EuPt$_5$ (P6/mmm, hexagonal) was studied in r2SCAN, where its G equals 77 GPa and its modulus of elasticity equals 204 GPa. Within r2SCAN, ScGaAl2O6 (R3) is found to have a G of 117 GPa and a modulus of elasticity of 299 GPa.